First-principles data

DFT-PBEsol gives a neutral H interstitial in LaRhGa in P4/nmm (24-atom cell, from the pure elements) a formation enthalpy of -0.71 eV.
DFT-r2SCAN predicts that In<sub>16</sub>Au<sub>2</sub>Ag<sub>3</sub>Ni<sub>3</sub> in No. 23 has a crystallographic density D<sub>x</sub> of 9.138 g/cm^3, an average nearest-neighbour interatomic distance of 2.781 Å, a lattice constant a of 9.544 Å, a b-axis lattice constant of 9.545 Å, a cell parameter along the c axis of 10.89 Å and an average bond length from Ag to its 10 closest atoms of 2.858 Å.
r2SCAN+rVV10 predicts that B2 PdAl in Pm-3m has a density of states N(E) averaged over approximately E<sub>F</sub> ± 0.4 eV of 0.322 states/eV per atom.
BLYP+U predicts that substitutional Ir on the Bi site in Bi<sub>2</sub>Si<sub>3</sub>O<sub>9</sub> in P6<sub>3</sub>/m (1 in 4) has a calculated widest DOS gap near the Fermi level E<sub>F</sub> of 1.678 eV and a calculated energy separation between the highest filled and lowest empty states of 1.678 eV.